First-principles data

Ti$_4$V(PO$_4$)$_6$ (space group No. 148); r2SCAN+U; elastic constant C$_{15}$: -2.6 GPa
Ca$_2$Rh$_4$IrB$_4$ (space group No. 69); DFT-r2SCAN; Ca 3d PDOS at E$_F$ (states/eV/Ca atom): 0.14; Rh 4d PDOS at E$_F$ (states/eV/Rh atom): 0.37; Ir 5d PDOS at E$_F$ (states/eV/Ir atom): 0.31; B 2p PDOS at E$_F$ (states/eV/B atom): 0.35
HfV$_2$B$_6$ (space group No. 191); DFT-r2SCAN; density of states at the Fermi level with spin-orbit coupling: 0.33 per eV per atom; cohesive energy per atom with spin-orbit coupling (SOC): 6.63 eV/atom
EuNb$_2$V$_2$O$_{11}$ (space group No. 166); r2SCAN+U; mean local plus induced spin moment per Eu atom: 6.99 μB